First-principles data

With r2SCAN, we obtain for IrRh₄Sc₅ (space group P4/mmm) an EFG V_zz (Ir) of -1.52 ×10²¹ V/m², a η of the EFG at Ir of 0.00, an Ir quadrupolar coupling constant C_Q (absolute value) of 29.9 MHz and a frequency of the uppermost Ir NQR line of 15.0 MHz.
With r²SCAN+rVV10, we obtain for the 197Au Mössbauer spectrum of K3AuSe13 (space group P2/c) a quadrupolar splitting for Au of 1.67 mm/s, an EFG V_zz (Au) of 15.7 ×10²¹ V/m² and a η of the EFG at Au of 0.12.
With HSE06 + spin-orbit coupling, we obtain for conduction-band electrons in Zn₅Te₄Se (space group P3m1) a largest ratio of power factor to scattering time at 300 K of 1.5 ×10¹⁰ W/(m K² s), a largest ratio of power factor to scattering time at 600 K of 3.1 ×10¹⁰ W/(m K² s) and a largest ratio of power factor to scattering time at 900 K of 4.5 ×10¹⁰ W/(m K² s).
With r2SCAN, we obtain for a neutral vacant beryllium site in BeCu₂GeS₄ (space group I4̄2m) (Be-rich conditions) (remark: ends as Cu on Be's site beside a vacancy of Cu) a Δμ_tot of 0.0 μ_B.
With r2SCAN, we obtain for Al₂CaSiN₄ (space group Pmn2₁) (remark: signs depend on the cell's orientation) a lattice contribution to the linear electro-optic coefficient r33 of -0.28 pm/V.
Calculations on SnPtNd (space group Pnma) with r2SCAN yield an EFG V_zz (Pt) of 9.51 ×10²¹ V/m² and a η of the EFG at Pt of 0.61.
With r2SCAN, we obtain for AgTlS (space group Pnma) a polaron effective mass m_p* (holes) of 1.1 mₑ.
Calculations on InAsO4 (space group Cmcm) with r2SCAN yield a polaron effective mass m_p* (holes) of 6.4 mₑ.
With r2SCAN, we obtain for UMgB₂O₇ (space group Pbcm) (absolute temperature 600 K) a median mean free path of heat-carrying phonons of 7.9 nm and a median group speed of heat-conducting phonon modes of 2.3 km s⁻¹.
Calculations on In₂Sr₅As (space group I4/mcm) with r2SCAN yield a worst-axis resistivity scaling figure of merit ρ_0 × λ of 309 ×10⁻¹⁶ Ω m².
With r²SCAN + spin-orbit coupling, we obtain for VRuBaO₆ (space group P312) a magnetocrystalline anisotropy energy per unit volume of 0.19 MJ/m³ and a magnetocrystalline anisotropy (MCA) of 0.16 meV per magnetic atom.
With r²SCAN+U+rVV10, we obtain for SnCrTl₂Br₆ (space group P1̄) an electron density-of-states effective mass of 4.8 mₑ, a conduction-band effective DOS at 300 K of 2.6e+20 cm⁻³, a separation between the lowest conduction band and the next one of the same spin of 1.31 eV, a hole mass of 1.7 mₑ, a hole DOS effective mass of 2.2 mₑ and an effective valence band density of states (300 K) of 8.1e+19 cm⁻³.